Calculated properties

hybrid DFT (HSE06) run on K2Cd2STeSe (Cm, No. 8) finished: computed smallest valence-to-conduction band gap at the same k-point = 2.187 eV
r2SCAN0 run on berndtite (SnS2) (P-3m1, No. 164), +1.2% shear strain between [1-100] and [11-20] finished: computed smallest valence-to-conduction band gap at the same k-point = 3.749 eV [expt.: unstrained SnS2 (CdI2 type, P-3m1): smallest direct gap 2.88 eV (single crystal, forbidden direct transitions, optical absorption)]
DD-RSH-CAM run on C3H20N4O10 (Fmm2), at 4 GPa finished: computed smallest valence-to-conduction band gap at the same k-point = 10.24 eV
PBE0 run on WCl3Br (C2/m, No. 12) finished: computed smallest valence-to-conduction band gap at the same k-point = 2.023 eV